DFT results

According to rev-vdW-DF2, an ordered monolayer of the phosphonic acid C12H11O3P (R-PO(OH)2 → RPO3H* + ½ H2, R = biphenyl-4-yl) on bare Cu(100) (5.26 molecules per nm², 2 per cell) (remark: a proton has passed between the heads, so the equation gives their average form) has an average number of bonds between adsorbate and surface, Nb of 3 per molecule and an average adsorbate–substrate bond length d(O–Cu) of 2.13 Å.
At the DFT (r2SCAN) level, an O atom (bonded to 1 In and 2 Ga at 1.84 to 2.15 Å) in amorphous indium gallium zinc oxide with an atomic ratio of In:Ga:Zn = 1:3:2 (quenched sample no. 3, free of defects) (remark: such values missed their lab check; a learned potential made the glass) shows a ¹⁷O C_Q of 5.20 MHz and an EFG tensor asymmetry of 0.66.
According to LAK on r2SCAN geometries, an H atom (of a hydroxyl; nearest O at 1.022 and 1.55 Å; its O has In at 2.12 Å (which has 6 O), In at 2.30 Å (6 O), In at 2.41 Å (4 O)) at interstitial H (charge -1; as a hydroxyl; nearest metals Zn at 2.6 Å, In at 2.7 Å, In at 2.7 Å, In at 2.7 Å and In at 2.9 Å) in InGaZnO4 (amorphous, quench rate = 270 K/ps) (remark: such values missed their lab check, which had only other elements; a learned potential made the glass; it may ionize in a larger cell; metals trap two of the electrons, and in HSE06 such forms are almost never as stable as charge +1) has a ²H NMR quadrupolar coupling parameter C_Q of 0.143 MHz and an EFG tensor asymmetry of 0.06.
According to r2SCAN+rVV10, the band of the bend of NH bonded to three Al (the higher in wavenumber of 2 such; 2 modes per cell) at the reacting site before the step N-H* + HfCl4 → N-HfCl3* + HCl on AlN(10-10) surface with each top-layer Al capped by one NH2 and each top-layer N by one H (computational cell 0.9 nm² in area) (remark: not checked against measurements) has a per-cell infrared absorption intensity for light polarized normal to the surface of 0.1 km/mol.
According to ωB97M-V//ωB97X-D3(BJ), the gas-phase dissociation Ta(OMe)2⁺ → Ta(OMe) + OCH3⁺ (rearranged) (remark: not checked against measurements; a ground state's spin is unsure) has a dissociation energy at 0 K of 5.89 eV.
At the rev-vdW-DF2 level, the band of the O-H stretch of hydrogen-bonded OH bonded to two Al (the lower in wavenumber of 2 such; one mode per cell) at the reacting site after the step O-H* + Hf(MeCp)2Me(OMe) → O-Hf(MeCp)2(OMe)* + CH4 on hydroxylated α-Al2O3(0001), with 15.3 bridging OH per nm² (1.4 nm² cell) (remark: the product may have lower forms) shows a mean length of the bonds involved in the stretch of 0.985 Å.
At the rev-vdW-DF2 level, SiHN(CH3)2* → SiN(CH3)2* + H* on Co/Si-terminated CoSi(100) (remark: not checked against measurements) shows a ΔE_rxn (species adsorbed separately) of 0.36 eV.
At the r2SCAN+rVV10 level, F-covered Si(100) at 3.4 F atoms/nm², starting from the clean p(2×2) buckled-dimer surface (periodic surface cell, 1.18 nm² in area) shows an initial mean Bader charge of surface Si later bonded to 1 added F of -0.01 e, a mean atoms-in-molecules (AIM) Bader charge after the modification for surface Si having 1 added F in its coordination shell of 0.87 e, a ⟨d(Si–Si)⟩ of the intact back bonds before modification for surface Si bonded to 1 of the added F atoms of 2.352 Å and an avg. Si-Si back bond length, modified surface, intact bonds, surface Si with 1 added F of 2.376 Å.
According to ωB97M-V/SMD//B3LYP-D4, the aqueous cleavage of the Zn-O bond of Zn(OH)(H2O)2-OGa(OH)2(H2O) (a cluster model of an oxide of In, Ga, Zn or Sn, such as IGZO or ITO) by acid hydrolysis with H3O⁺ (1 M etchant, +3 explicit H2O, hydrolytic cleavage) (remark: this method missed its lab check; includes the metal's uptake of water; the metal may hold too few waters; forms with a further bridge, which can be much lower, were left out) has a ΔE_elec of the reactant complex vs. separated reactants of -134.3 kJ mol⁻¹, a transition-state electronic energy for Zn–O bond cleavage relative to separated reactants of -109.4 kJ mol⁻¹ and an electronic energy of the product complex relative to the isolated reactants of -118.5 kJ mol⁻¹.
At the RPBE//r2SCAN+rVV10 level, the reaction C2H4(g) → C2H4* (addition to dangling bonds; one C atom bonds to each site) at an atom of a step's edge and a top atom bonded to it (bare Si and bare C) on stepped (000-1) surface of 4H-SiC (bilayer step height), all other surface sites capped by H (slab model with a 2.62 nm² lateral cell) (remark: not checked against measurements) shows an adsorption energy before reaction (negative if bound) of 0.18 eV and an energy of reaction, from isolated reactants to product of -1.58 eV.
According to rev-vdW-DF2, one Na atom on free-standing monolayer 1H-TaS2 with one S vacancy in the upper face (remark: not checked against measurements) has a ΔE‡ for downward passage through the sheet, relative to the landing site on the upper face of 4.64 eV and an out-of-plane diffusion barrier across the sheet from the bottom side, from the landing site of 4.74 eV.
According to PBE0-D3(BJ), the gas-phase reaction YCp3 + HF → YCp2F + CpH (remark: not checked against measurements) has a molar enthalpy of reaction, Δ_rH_m, at 298 K of -37.6 kJ mol⁻¹ and a ΔS_rxn at 298 K and 1 bar of 74 J/(mol K).
According to ωB97M-V/C-PCM//B3LYP-D4 with no outer waters and a literature proton hydration energy, the aqueous half-reaction [Ru(NO3)(H2O)5]²⁺ + e⁻ ⇌ [Ru(NO3)(H2O)5]⁺ (ligand, in any protonation state: nitrate) (remark: the same calculation in ωB97M-V/SMD missed its lab check) has an E⁰ vs. standard hydrogen electrode of 1.46 V.
At the r2SCAN+rVV10//rev-vdW-DF2 level, the reaction Al(N(CH3)2)(CH3)2* → Al(CH3)2* + N(CH3)2* on Mo(110) (remark: the same calculation in rev-vdW-DF2 missed its lab check) shows an activation barrier relative to the adsorbed reactant of 0.45 eV and an Ea,app (from the gas-phase reactant) of -2.31 eV.
At the transition-state theory on rev-vdW-DF2//r2SCAN+rVV10 level, tetrakis(dimethylamido)hafnium adsorbed on a full inhibitor layer of butyl(dimethylamino)dimethylsilane (bound by SiMe2(nBu)(NMe2) → SiC8H20N* + ½ H2; 2.0 per nm²) on clean W(110) (1.48 nm² of surface per supercell) (remark: not checked against measurements; with estimated vibrations) shows an activation energy for molecular desorption from the Arrhenius equation at 250 °C of 0.70 eV, a log10 of the molecular desorption rate constant in s⁻¹ at 150 °C of 10.7 and a log10 of the molecular desorption rate constant in s⁻¹ at 250 °C of 12.4.
At the transition-state theory on rev-vdW-DF2//r2SCAN+rVV10 level, the reaction MoOCl3* + H2 → MoHCl3(OH)* on model SiOCH (amorphous SiO2, methylated, Si-CH3: 2.8/nm², OH: 1.4/nm²) after the step MoOCl4 + O-H* → O-MoOCl3* + HCl (lateral cell area 1.45 nm², under 10 Pa of gas) (remark: not checked against measurements; one patch of a glass that a learned potential made; the reference surface relaxed to a lower form; the slab may have a lower form; with estimated vibrations) shows a log10(k/s⁻¹) from the adsorbed state at 250 °C of -9.2.
At the DD-PBE0 on HSE06 geometries level, W_i in monoclinic hafnia (P21/c) (charge +1, spin 1/2, about C1 symmetry, nucleus: W with 6 O at 2.09 to 2.21 Å and 4 Hf at 2.59 to 2.84 Å, part of the defect and with the most spin) shows a N↑ − N↓ in the atom's Voronoi cell of 0.688 electrons.
According to r2SCAN with semicore states, a Zn atom (bonded to 4 O at 1.92 to 2.13 Å) in amorphous indium gallium zinc oxide with an atomic ratio of In:Ga:Zn = 1:3:6 (quenched sample no. 4, free of defects) (remark: such values missed their lab check; a learned potential made the glass) has a ⁶⁷Zn C_Q of 38.8 MHz.
According to hybrid DFT (HSE06), Cl on S's site in free-standing monolayer 1T-SnS2 (remark: a shallow level, mostly set by the cell's size; depends on the cell's size; such values missed their lab check) has a donor level (+1/0) above Ev of 2.09 eV, a donor level (+1/0) below Ec of 0.43 eV and an absolute (+1/0) transition level (vacuum level = 0) of -5.35 eV.
According to PBE0-D3(BJ)//ωB97X-D3(BJ), the reaction Be(OH)(g) → Be(g) + OH(g) (remark: not checked against measurements) has a D_0 of 4.66 eV.
According to PBE0-D3(BJ)//ωB97X-D3(BJ), the gas-phase dissociative ionization e⁻ + Zr(NH2)(NMe2)2 → Zr(NH2)(NMe2)⁺ + NMe2 + 2 e⁻ (remark: not checked against measurements) has a thermochemical threshold Eth(0 K) of 9.52 eV.
At the optB88-vdW//rev-vdW-DF2 level, the decomposition of CH2CC* to CH2* + C2* on the Si-terminated (10-11) facet of hexagonal-phase MoSi2 (remark: the same calculation in rev-vdW-DF2 missed its lab check; the surface itself rearranges; the barrier may be too low, as DFT didn't follow the whole path) shows an activation barrier relative to the adsorbed reactant of 0.97 eV.
According to RPBE//rev-vdW-DF2, TiI2* + H* → TiI* + HI* on Al-terminated Al3Ti(110) (remark: only an estimate, as no saddle converged) has a transition-state energy relative to the separately adsorbed reactants of 1.71 eV.
At the harmonic transition-state theory on optB88-vdW//rev-vdW-DF2 level, the surface reaction CH3NC(ads) + O(ads) → CH2NC(ads) + OH(ads) on Ni(111) (remark: the same calculation in rev-vdW-DF2 missed its lab check on barriers) shows a log10 k_fwd (s⁻¹ per site, unit coverages) at 200 °C of 0.3, a log10 k_fwd (s⁻¹ per site, unit coverages) at 300 °C of 2.3, a log10 k_fwd (s⁻¹ per site, unit coverages) at 400 °C of 3.7 and a log10 kb (s⁻¹ per site, unit coverages) at 300 °C of 8.0.
At the r2SCAN with spin–orbit coupling level, tetragonal palladium(II) oxide (P42/mmc) (at the r2SCAN equilibrium geometry) (remark: it has a gap, or nearly one, in some functional, so may be no metal) shows an average Fermi velocity of 2.33 ×10⁵ m/s.
At the DFT (PBEsol) level, the band of the bend of OH bonded to Ga (mixed with the bend of OH bonded to two Ga; the 3rd highest in wavenumber of 4 such; one mode per cell) on hydroxylated (010) β-Ga2O3 (OH coverage: 5.8 nm⁻² terminal, 5.8 nm⁻² bridging) (computational cell 1.4 nm² in area) (remark: not checked against measurements; rough, from few k-points) shows an IIR per cell (in-plane, x + y) of 340 km/mol.
According to transition-state theory with Eckart tunneling on PW6B95-D3(BJ)//ωB97X-D3(BJ), the protolytic elimination of HCl from ZnCl2 + HI to form ZnClI in the gas phase (remark: the same calculation in ωB97M-V missed its lab check on rates) has a common logarithm of the high-pressure limiting rate coefficient in cm³ molecule⁻¹ s⁻¹ at 100 °C of -12.1, a common logarithm of the high-pressure limiting rate coefficient in cm³ molecule⁻¹ s⁻¹ at 200 °C of -12.0, a common logarithm of the high-pressure limiting rate coefficient in cm³ molecule⁻¹ s⁻¹ at 300 °C of -12.0 and a common logarithm of the high-pressure limiting rate coefficient in cm³ molecule⁻¹ s⁻¹ at 400 °C of -11.9.
At the r2SCAN-D4//ωB97X-D3(BJ) level, the dissociative attachment process e + CuFCl → F⁻ + CuCl in the gas phase (remark: not checked against measurements; an electronic state is unsure) shows a thermochemical threshold Eth(0 K) of 0.52 eV.
At the DFT (r2SCAN) level, an O atom (bonded to 1 In and 2 Ga; 3.38 Å from the defect) at an O vacancy (charge 0; the missing O was bonded to 1 In, 1 Ga and 2 Zn; nearest metals In at 1.5 Å, Ga at 1.8 Å, Zn at 1.8 Å, Zn at 2.8 Å and Ga at 3.7 Å) in amorphous indium gallium zinc oxide with an atomic ratio of In:Ga:Zn = 2:1:1 (remark: such values missed their lab check; a learned potential made the glass; the sign means little, as η is near 1) shows a ¹⁷O C_Q of 4.93 MHz and an EFG tensor asymmetry of 0.93.
At the PBEsol (partly with r2SCAN force constants) + T-matrix and Boltzmann transport level, Al_Mg in magnesium oxide (q = +1, no scattering by free electrons or holes) (remark: the same calculation in r2SCAN missed its lab check on dopants that give free carriers; the defect's scattering is probably a little low) shows a lattice thermal conductivity κL (300 K, 1e17 defects/cm³) of 54.2 W m⁻¹ K⁻¹, a lattice component of the thermal conductivity at 300 K with 1 × 10¹⁸ defects per cm³ of 54.2 W m⁻¹ K⁻¹, a 300 K lattice thermal conductivity at a defect density of 1E19 cm-3 of 53.7 W m⁻¹ K⁻¹, a κ_latt(300 K) at a defect concentration of 1×10²⁰ cm⁻³ of 49.7 W m⁻¹ K⁻¹ and a lattice thermal conductivity at 300 K for a defect concentration of 1 × 10²¹ cm⁻³ of 34.7 W m⁻¹ K⁻¹.
According to DFT (r2SCAN), cleavage on the (110) plane of CdTe (F-43m) (cut between atomic planes 2.32 Å apart, with Cd and Te outermost on both sides) (remark: on a k-mesh that may miss the band edges) has a theoretical Eg (rigid opening δ = 1.4 Å) of 0.99 eV, a theoretical Eg (rigid opening δ = 1.9 Å) of 0.99 eV, a theoretical Eg (rigid opening δ = 2.6 Å) of 1.02 eV and a theoretical Eg (rigid opening δ = 3.6 Å) of 1.07 eV.
At the DFT (r2SCAN) level, diffusion of the Si self-interstitial in bulk C11b WSi2 (remark: not checked against measurements) shows an Em of 0.44 eV.